First-principles data

Q: What does r2SCAN+rVV10 with HSE06 band edges give for the I-42m Cu2HgGeS4 (001)/P-3m1 BaMg2As2 (0001) interface?
A: The VBO (Cu2HgGeS4 − BaMg2As2) is -0.50 eV and the CBO (Cu2HgGeS4 − BaMg2As2) is -0.99 eV.

Task: estimate the r2SCAN+rVV10 with HSE06 band edges result for the R-3m AgScO2 (01-12)/F-43m BeSe (100) interface.
Answer: VBO (AgScO2 − BeSe) -1.08 eV and CBO (AgScO2 − BeSe) -0.90 eV

Q: What does r2SCAN+rVV10 with HSE06 band edges give for the R-3c CaCO3 (10-11)/Pnma Li3PO4 (100) interface?
A: The VBO (CaCO3 − Li3PO4) is 0.13 eV and the CBO (CaCO3 − Li3PO4) is -0.70 eV.

Q: What does r2SCAN+rVV10 with HSE06 band edges give for the C2/c Y2GeO5 (20-1)/R3m ZrCl2 (0001) interface?
A: The VBO (Y2GeO5 − ZrCl2) is -2.88 eV and the CBO (Y2GeO5 − ZrCl2) is 1.61 eV.

Task: estimate the r2SCAN+rVV10 with HSE06 band edges result for the P-4m2 AlInAs2 (100) [zincblende (110)]/Pnma ScAlO3 (100) interface.
Answer: VBO (AlInAs2 − ScAlO3) 4.23 eV and CBO (AlInAs2 − ScAlO3) -0.91 eV

Task: estimate the r2SCAN+rVV10 with HSE06 band edges result for the R-3m Bi2Se3 (0001)/F-43m GaAs (111)B interface.
Answer: VBO (Bi2Se3 − GaAs) -1.28 eV

Task: estimate the r2SCAN+rVV10 with HSE06 band edges result for the P63mc CdSe (11-20)/P2/c GdTaO4 (010) interface (remark: 4f levels left out).
Answer: VBO (CdSe − GdTaO4) 2.50 eV and CBO (CdSe − GdTaO4) -1.64 eV

Task: estimate the r2SCAN+rVV10 with HSE06 band edges result for the Pmc21 AlInN2 (100) [wurtzite (11-20)]/P21/c ZnAs2 (100) interface.
Answer: VBO (AlInN2 − ZnAs2) -1.79 eV and CBO (AlInN2 − ZnAs2) -0.15 eV